Within LAK on r2SCAN geometries, a Ga atom (bonded to 4 O; 2.43 Å from the defect) at interstitial H (charge +1; as a hydroxyl; nearest metals Ga at 2.4 Å, Zn at 2.5 Å, In at 2.9 Å, Zn at 2.9 Å and Zn at 3.0 Å) in low-density amorphous InGaZnO4 (5.24 g/cm³) (remark: such values missed their lab check; a learned potential made the glass; includes a lasting rearrangement of the glass) is found to have a ⁷¹Ga quadrupolar coupling constant C_Q of 20.2 MHz.

Within LAK on r2SCAN geometries, a Ga atom (with a share of the trapped electrons; neighbours O at 1.87, 1.91 and 1.92 Å; nearest metal In at 2.67 Å; 1.65 Å from the defect) at an O vacancy (charge 0; the missing O was bonded to 1 In and 1 Ga; nearest metals Ga at 1.6 Å, In at 1.7 Å, Ga at 2.8 Å, Zn at 3.0 Å and Ga at 3.7 Å) in In-Ga-Zn oxide (amorphous, 1:4:1 metal atomic ratio) (remark: such values missed their lab check; a learned potential made the glass) is found to have a ⁷¹Ga quadrupolar coupling constant C_Q of -18.4 MHz and a quadrupolar asymmetry of 0.56.

A Ga atom (bonded to 4 O; 3.82 Å from the defect) at interstitial H (charge -1; as a hydroxyl; nearest metals Ga at 2.5 Å, Ga at 2.5 Å, Ga at 2.8 Å, Ga at 3.0 Å and Ga at 3.0 Å) in amorphous Ga2O3 was studied in r2SCAN meta-GGA (remark: such values missed their lab check; a learned potential made the glass; metals trap two of the electrons, and in HSE06 such forms are almost never as stable as charge +1; includes a lasting rearrangement of the glass), where its ⁷¹Ga quadrupolar coupling constant C_Q equals 9.5 MHz and its quadrupolar asymmetry equals 0.88.

A Ga atom (bonded to 5 O; 2.43 Å from the defect) at an O vacancy holding one H (charge +1; as H on metal; the missing O was bonded to 2 Ga and 1 Zn; nearest metals Ga at 1.9 Å, Zn at 1.9 Å, Ga at 2.4 Å, Ga at 2.4 Å and Ga at 3.4 Å) in In-Ga-Zn oxide (amorphous, 2:1:1 metal atomic ratio) was studied in r2SCAN meta-GGA (remark: such values missed their lab check; a learned potential made the glass; the sign means little, as η is near 1), where its ⁷¹Ga quadrupolar coupling constant C_Q equals -9.9 MHz and its quadrupolar asymmetry equals 0.95.

A Ga atom (neighbours O at 1.79, 1.82, 1.88 and 1.96 Å; nearest metal In at 2.93 Å; 3.06 Å from the defect) at an O vacancy (charge +2; the missing O was bonded to 1 In, 1 Ga and 1 Zn; nearest metals In at 2.8 Å, Zn at 2.9 Å, Ga at 3.1 Å, In at 3.3 Å and Ga at 3.5 Å) in In-Ga-Zn oxide (amorphous, 2:3:1 metal atomic ratio) was studied in HSE06 on r2SCAN geometries (remark: such values missed their lab check; a learned potential made the glass; includes a lasting rearrangement of the glass), where its ⁷¹Ga quadrupolar coupling constant C_Q equals 29.9 MHz and its quadrupolar asymmetry equals 0.88.

A Ga atom (with a share of the trapped electrons; neighbours O at 1.88, 1.91 and 1.91 Å; nearest metal In at 2.60 Å; 4.47 Å from the defect) at interstitial H (charge -1; as a hydroxyl; nearest metals Zn at 2.4 Å, In at 2.7 Å, Ga at 2.7 Å, Zn at 2.7 Å and In at 2.8 Å) in In-Ga-Zn oxide (amorphous, 1:3:2 metal atomic ratio) was studied in r2SCAN meta-GGA (remark: such values missed their lab check; a learned potential made the glass; metals trap two of the electrons, and in HSE06 such forms are almost never as stable as charge +1; includes a lasting rearrangement of the glass), where its ⁷¹Ga quadrupolar coupling constant C_Q equals -12.6 MHz and its quadrupolar asymmetry equals 0.61.

A Ga atom (bonded to 4 O; 3.99 Å from the defect) at interstitial H (charge -1; as H on metal; nearest metals Zn at 1.6 Å, Zn at 1.9 Å, Zn at 2.6 Å, Ga at 2.8 Å and Zn at 3.2 Å) in In-Ga-Zn oxide (amorphous, 1:1:2 metal atomic ratio) was studied in r2SCAN meta-GGA (remark: such values missed their lab check; a learned potential made the glass; usually not the lowest form at this charge; the sign means little, as η is near 1), where its ⁷¹Ga quadrupolar coupling constant C_Q equals 10.8 MHz and its quadrupolar asymmetry equals 0.95.

A Ga atom (bonded to 4 O at 1.77 to 1.95 Å) in In-Ga-Zn oxide (amorphous, 5:1:3 metal atomic ratio) (pristine, quenched model 1) was studied in r2SCAN meta-GGA (remark: such values missed their lab check; a learned potential made the glass), where its ⁷¹Ga quadrupolar coupling constant C_Q equals 22.3 MHz and its quadrupolar asymmetry equals 0.82.

A Ga atom (bonded to 4 O; to 5 O without the defect; 3.39 Å from the defect) at an O vacancy (charge +2; the missing O was bonded to 2 In and 2 Ga; nearest metals Ga at 2.0 Å, In at 2.4 Å, In at 3.0 Å, Ga at 3.1 Å and In at 3.3 Å) in non-crystalline In-Ga oxide of metal composition In:Ga = 1:5 was studied in HSE06 on r2SCAN geometries (remark: such values missed their lab check; a learned potential made the glass; includes a lasting rearrangement of the glass), where its ⁷¹Ga quadrupolar coupling constant C_Q equals 23.3 MHz.

A Ga atom (bonded to 4 O; 2.50 Å from the defect) at interstitial H (charge +1; as a hydroxyl; nearest metals Zn at 2.4 Å, Ga at 2.4 Å, Ga at 2.5 Å, Ga at 2.5 Å and Zn at 2.6 Å) in In-Ga-Zn oxide (amorphous, 1:3:6 metal atomic ratio) was studied in HSE06 on r2SCAN geometries (remark: such values missed their lab check; a learned potential made the glass; includes a lasting rearrangement of the glass), where its ⁷¹Ga quadrupolar coupling constant C_Q equals 23.5 MHz.

A Ga atom (bonded to 4 O; 3.28 Å from the defect) at interstitial H (charge -1; as H on metal; nearest metals Ga at 1.6 Å, In at 1.8 Å, Ga at 3.3 Å, In at 3.3 Å and In at 3.5 Å) in non-crystalline In-Ga oxide of metal composition In:Ga = 1:1 was studied in LAK on r2SCAN geometries (remark: such values missed their lab check; a learned potential made the glass; usually not the lowest form at this charge; includes a lasting rearrangement of the glass), where its ⁷¹Ga quadrupolar coupling constant C_Q equals -12.4 MHz.